First-principles data

Q: What does r²SCAN give for aluminum substituted for tungsten at the (103)[010] symmetrical tilt grain boundary in C11b-structured WSi₂ (substituting for W 2.0 Å from the boundary plane, one solute atom per 1.00 nm²) (remark: not checked against measurements)?
A: The E_seg vs. substitutional solute in bulk WSi₂ (E_seg < 0: segregation favored) is -1.08 eV.

Task: estimate the RPBE result for B substituting for Si at the coincidence interface of tetragonal WSi2(110) with N-terminated TiN(111) (one solute atom per 0.71 nm², matched at 4:9 surface cells, rotated by 0.2°, TiN strained by 1.2% and 0.4%) (remark: not checked against measurements; an idealized interface, with no sites tried inside the TiN).
Answer: segregation energy at the most stable site, relative to a substitutional site in bulk WSi₂ (negative = favorable segregation) -1.47 eV

Q: What does GGA-PBEsol give for As substituting for Si at the coincidence interface of tetragonal WSi2(110) with Si-terminated 3C-SiC(111) (one solute atom per 0.71 nm², matched at 4:9 surface cells, rotated by 0.2°, SiC strained by -1.7% and -2.5%) (remark: not checked against measurements; an idealized interface, with no sites tried inside the SiC)?
A: The segregation energy at the most stable site, relative to a substitutional site in bulk WSi₂ (negative = favorable segregation) is -1.23 eV.

Q: What does r²SCAN give for Cl occupying W sites at the coincidence-lattice interface of tetragonal WSi₂(110) against Ta-terminated TaN(0001) (WC structure) (one solute atom per 0.71 nm², matched at 4:9 surface cells, rotated by 0.2°, TaN strained by 3.1% and 2.3%) (remark: not checked against measurements; an idealized interface, with no sites tried inside the TaN)?
A: The segregation energy at the most stable site, relative to a substitutional site in bulk WSi₂ (negative = favorable segregation) is -3.28 eV.